Calculated properties

Ge3Mg2O8 in C2/m, no. 12, Mg-on-Ge antisite defect, 2a site (0, 0, 0), most favorable growth conditions for the defect by r2SCAN with HSE06 band edges (remark: further charges may be stable) => formation energy with the Fermi level at midgap 2.16 eV
Pb0.244Ca0.756Se in Fm-3m, random alloy by r2SCAN+rVV10 => enthalpy of mixing 14.3 meV per atom, interaction parameter of mixing Ω_mix 0.155 eV per shared site, density ρ 4.98 g cm⁻³, departure of the cell volume from Vegard's law (positive if larger) 0.6 %
Sc2GeTe4 in C2/m, (40-1) surface, ending in half a plane of Ge over Te, from the bulk band edges by r2SCAN+rVV10 => ionization energy 4.9 eV
ordered Mg0.2Cd0.8Te in I-4m2, no. 119, (001)-oriented surface, terminated by half a layer of Cd, with Te and Mg beneath, from the bulk band edges by hybrid DFT (HSE06) => electron affinity (EA) 3.9 eV
scheelite-type MoO4Sr in I41/a, no. 88, N-for-O substitution by hybrid DFT (HSE06) (remark: further charges may be stable) => ε(0/-) − E_v 2.40 eV, E_c − ε(0/-) 2.85 eV
PbS in Cmcm, no. 63, (131)-oriented surface, Pb-terminated, with S beneath by r2SCAN+rVV10 => half the trace of the surface stress tensor (tensile positive) 0.2 N/m
Ga2Te3 in Cc, F on Te's site, site 4a at 0.13 0.42 0.36 by DD-RSH-CAM => ε(+/-) − E_v 0.73 eV, E_c − ε(+/-) 0.76 eV
Sr4As2O in I4/mmm, C on As's site by r2SCAN+rVV10 with HSE06 band edges => ε(+/0) − E_v 0.43 eV, E_c − ε(+/0) 1.40 eV, ε(0/-) − E_v 1.11 eV, E_c − ε(0/-) 0.72 eV
ordered Hg0.5Zn0.5S in Pmn21, no. 31, native Hg interstitial by hybrid DFT (HSE06) (remark: further charges may be stable) => ε(2+/0) − E_v 1.42 eV, E_c − ε(2+/0) 0.07 eV
Ga2S5Sr2 in Pbca, no. 61, (100)-oriented surface, terminated by half a layer of Sr2S2, with Ga, S, S, Ga, S, Sr2S2, S, Ga, S, S, Ga, Sr2S2 and Ga beneath by DFT (r2SCAN) => surface energy γ 0.6 J/m2
CuHg2BS4 in I-4, Mg on Cu's site by r2SCAN with HSE06 band edges (remark: further charges may be stable) => ε(+/0) − E_v 1.25 eV, E_c − ε(+/0) 0.01 eV
monoclinic Ga2O3, complex formed by a C-for-O substitution and a F-for-O substitution by DFT (r2SCAN) => metastable ε(2+/+) − E_v 0.81 eV, metastable ε(+/0) − E_v 2.13 eV, metastable ε(0/-) − E_v 2.35 eV
BiSbTe3 in P21/m, no. 11, (10-1)-oriented surface, Te-terminated, with Te and Sb beneath by r2SCAN+rVV10 => half the trace of the surface stress tensor (tensile positive) 0.0 N/m
double perovskite CuO6Sr2Te by DFT (r2SCAN) => magnetization M 0.0 Bohr magnetons per atom
ordered Hf0.25Zr0.75O2 in P1, no. 1, Al-for-Hf substitution by r2SCAN with HSE06 band edges (remark: further charges may be stable) => ε(+/-) − E_v 1.19 eV, E_c − ε(+/-) 4.35 eV
zinc-blende InP in F-43m, C on P's site next to O on P's site by hybrid DFT (HSE06) => E_b (E_F at the VBM, energy cost of separating the pair) 0.49 eV, E_b (E_F at midgap, energy cost of separating the pair) 0.49 eV, E_b (E_F at the CBM, energy cost of separating the pair) 0.28 eV, E_b (neutral defects, energy cost of separating the pair) 1.64 eV